Calculated properties

ZnGeC (P-1) / r2SCAN / mass per unit volume: 5.04 g/cm³ / energy relative to the most stable decomposition products: 55 meV/atom / crystal binding energy relative to isolated atoms: 4.27 eV atom⁻¹ / density of states at the Fermi level: 0.11 per eV per atom
GaBa₂O₃ (P1) / r2SCAN / mass per unit volume: 5.42 g/cm³ / energy relative to the most stable decomposition products: 75 meV/atom / crystal binding energy relative to isolated atoms: 5.04 eV atom⁻¹
TiInF₆ (P-1) / r2SCAN+U / mass per unit volume: 4.06 g/cm³ / energy relative to the most stable decomposition products: 4 meV/atom
HfTaMoSe6 (C2) / r2SCAN+rVV10 / mass per unit volume: 7.38 g/cm³ / energy relative to the most stable decomposition products: 26 meV/atom / crystal binding energy relative to isolated atoms: 5.19 eV atom⁻¹
RhW₃P₂ (I-4m2) / r2SCAN+rVV10 / mass per unit volume: 13.63 g/cm³ / energy relative to the most stable decomposition products: 44 meV/atom / crystal binding energy relative to isolated atoms: 6.74 eV atom⁻¹ / density of states at the Fermi level: 0.39 per eV per atom
Sc3CrC2N2 (P63/mmc) / r2SCAN / mass per unit volume: 4.54 g/cm³ / energy relative to the most stable decomposition products: 4 meV/atom / crystal binding energy relative to isolated atoms: 6.33 eV atom⁻¹ / density of states at the Fermi level: 0.29 per eV per atom
Hf5Ti2B2 (P-6m2) / r2SCAN / mass per unit volume: 10.87 g/cm³ / energy relative to the most stable decomposition products: 68 meV/atom / crystal binding energy relative to isolated atoms: 6.28 eV atom⁻¹ / density of states at the Fermi level: 0.56 per eV per atom
AlGdO₂ (P4/mmm) / r2SCAN / mass per unit volume: 7.39 g/cm³ / energy relative to the most stable decomposition products: 327 meV/atom / crystal binding energy relative to isolated atoms: 6.09 eV atom⁻¹ / density of states at the Fermi level: 0.02 per eV per atom
Ti₃HfO₅ (P3) / r2SCAN+U / mass per unit volume: 6.45 g/cm³ / energy relative to the most stable decomposition products: 165 meV/atom / density of states at the Fermi level: 0.10 per eV per atom
TiYSr₃O₆ (R-3c) / r2SCAN / mass per unit volume: 5.18 g/cm³ / energy relative to the most stable decomposition products: 35 meV/atom / crystal binding energy relative to isolated atoms: 6.10 eV atom⁻¹
Si₃P₄ (Pnma) / r2SCAN+rVV10 / mass per unit volume: 2.40 g/cm³ / crystal binding energy relative to isolated atoms: 4.25 eV atom⁻¹
Sn₃Ga₂Sr (Pmc2₁) / r2SCAN / mass per unit volume: 5.83 g/cm³ / energy relative to the most stable decomposition products: -18 meV/atom / crystal binding energy relative to isolated atoms: 3.24 eV atom⁻¹